First-principles data

## reaction Hf(CH3O)(MeCp)* → Hf(MeCp)* + CH3O* on Hf/N-terminated HfN(100)
rev-vdW-DF2 results
Hf-O distance in the transition state (breaking bond): 3.46 Å
magnitude of the transition state's imaginary frequency (rigid slab): 111 cm-1
net Bader charge on the adsorbate in the transition state: -0.42 e
zero-point correction to the forward barrier: -0.01 eV